Ti3Fe2Pd, (110) thin film, thickness ≈ 8 Å, indices referred to the ordered cell, Mn substituted for the outermost Fe by DFT (PBEsol) => N(E) within ~0.2 eV of E_F 0.975 states/eV per atom
β-Nb2C (P-31m), (11-20) surface, 8.1 Å film by HISS => N(E) within ~0.2 eV of E_F 0.433 states/eV per atom
NbTi2Sn2S10 (C2/m), sheet, 2 layers by r²SCAN+SOC (remark: doubtful: the cells may differ in a second way, such as a distortion that only some of them made, so their differences needn't come from the stated change) => N(E) within ~0.2 eV of E_F 0.158 states/eV per atom
MoNi2Si3 (11-20) surface (R3m), 7.5 Å thick film by DFT (PBEsol) => N(E) within ~0.2 eV of E_F 0.699 states/eV per atom